First-principles data

Task: estimate the phonons alone in r2SCAN, at 300 K result for LiAl3 [P6_3/mmc].
Answer: electronic mean free path ℓ at T = 300 K calculated with r²SCAN 13.1 nm

Task: estimate the HSE06+D3 result for C2N4S2 [C2/m].
Answer: theoretical bandgap 3.0 eV

Q: What does r2SCAN linear response, mean field give for Ca2MnZnSb2F2 [P-4m2] (transition: Néel)?
A: The mean-field Néel temperature T_N from linear-response theory is 605 K.

Task: estimate the DFT-HSE06 result for KNa3Cl4 [Pm-3m].
Answer: theoretical bandgap 6.3 eV